According to r2SCAN, rhombohedral In1 Sb1 Sn4 (space group R3̄m) has a net spin moment of 0.00 μB/atom.
According to PBEsol, cubic Al2 Ca3 O12 Ti3 (space group Ia3̄d) has a net spin moment of 0.00 μB/atom.
At the r2SCAN+rVV10 level, tetragonal F4 K3 O2 Ti1 Tl1 (space group I4mm) shows a net spin moment of 0.00 μB/atom.
According to r2SCAN, orthorhombic Ba4 Pd1 (space group Cmcm) (remark: the magnetic order is undecided) has a net spin moment of 0.04 μB/atom.
According to r2SCAN, monoclinic As1 Cu3 S3 Se1 (space group Cm) has a net spin moment of 0.00 μB/atom.
At the r2SCAN+rVV10 level, monoclinic Cl2 H6 Li3 O6 Sb1 (space group C2) shows a net spin moment of 0.00 μB/atom.
At the r2SCAN+U level, Na3Dy4Cu24BeO32 (space group R3) (remark: 4f moments left out) shows a net spin moment of 0.00 μB/atom.
At the r2SCAN level, tetragonal Os1 Pd2 Tl2 Zr2 (space group I4/mmm) shows a net spin moment of 0.00 μB/atom.